DFT results

Zr4Nb4SiGe3 [I4mm]
functional: r²SCAN
density: 7.319 g/cm³
mean distance to the nearest neighbour: 2.761 Å
lattice constant a: 5.436 Å
lattice constant c: 15.09 Å
mean distance from the Nb site to its 8 nearest neighbours: 2.738 Å

Ac4N2Se3 [C2/m]
functional: AM05
mean electron effective mass: 0.59 m_e

PbGeS2 [R-3m]
functional: DFT-LDA
volume: 21.6 Å³/atom

NaLiTeO4 [I-4], +2.4% [110] uniaxial strain, lateral dimensions fixed
functional: GGA-PBEsol
remark: without LO-TO splitting
highest zone-center phonon frequency: 766 cm-1

HfTiCu [I4mm], [100] axis strained uniaxially by -1.5%
functional: GGA-PBEsol
lowest optical phonon at the zone centre (negative if imaginary): 139.6 cm⁻¹

AgCd2AlTe4 [I-42m]
functional: GGA-PBEsol
formation energy: -0.34 eV/atom

ZnCdSn3O8 [Cm], +1.5% [010] uniaxial strain, lateral dimensions fixed
functional: r²SCAN
calculated smallest direct gap: 1.844 eV

AgCoS2 [C2/m]
functional: optB88-vdW
highest zone-centre vibration of the computed cell: 395.6 cm⁻¹

AgInI4 [I-4]
functional: SCAN+rVV10
calculated band gap: 2.15 eV

SnHg2Se2Te [Imm2]
functional: r²SCAN
remark: doubtful: it relaxed to a cell whose proportions differ from the given one's by over 8%
volume: 30.6 Å³/atom

TiZrSb [I4mm]
functional: HSE
density of states within about 0.2 eV of the Fermi level: 0.781 states/eV per atom
mean Fermi velocity: 2.653 10⁵ m/s

L12 Mn3Ge
functional: HSE
remark: doubtful
volume: 16.8 Å³/atom

Ca2TlIO6 [R3]
functional: r²SCAN
remark: without LO-TO splitting
highest zone-center phonon frequency: 689 cm-1

CdGeBi2 [I-42d]
functional: SevenNet-l3i5 (machine-learned potential)
volume: 36.9 Å³/atom

ordered VW0.5Mo0.5 [Fm-3m], external pressure of 3 GPa
functional: GGA-PBEsol
volume: 13.9 Å³/atom

PbGe3 [Cmcm]
functional: GGA-PBEsol
bulk modulus: 51 GPa

Pt2ZnB [Imma]
functional: HSE
density of states within about 0.4 eV of the Fermi level: 0.193 states/eV per atom

ScNi2P2 [I4/mmm]
functional: GGA-PBEsol
resistivity times mean free path, ρλ (in the basal plane): 17.73 10⁻¹⁶ Ω m²
resistivity times mean free path, ρλ (along c): 14.26 10⁻¹⁶ Ω m²
Poisson's ratio (Hill average): 0.293
longitudinal speed of sound in a polycrystal: 6.994 km/s
transverse speed of sound in a polycrystal: 3.787 km/s
elastic Debye temperature: 539.1 K

TaPd [P4/nmm]
functional: WC
density of states within about 0.4 eV of the Fermi level: 0.623 states/eV per atom

Zr3Cu2NiGa3 [P-62m]
functional: DFT-LDA
remark: doubtful: it includes the strain energy of another functional's geometry
formation energy: -0.57 eV/atom

Ag2POF5 [Imm2]
functional: r²SCAN
lowest optical phonon at the zone centre (negative if imaginary): -53.18 cm⁻¹
mean electronic relative permittivity: 2.281
long-wavelength refractive index (mean over directions): 1.510

TiNb3C2N2 [P4/mmm]
functional: GGA-PBEsol
density of states within about 0.2 eV of the Fermi level: 0.372 states/eV per atom
shear modulus (Hill average): 200.1 GPa
Young's modulus (Hill average): 496.3 GPa
elastic constant C11: 728.1 GPa
elastic constant C12: 116.2 GPa
elastic constant C13: 114.6 GPa

CsRbHCl [R3m], +0.8% biaxial strain in the (0001) plane
functional: DFT-LDA
volume: 31.4 Å³/atom

Mg2PtZn [P6_3/mmc]
functional: r²SCAN
density of states within about 0.2 eV of the Fermi level: 0.429 states/eV per atom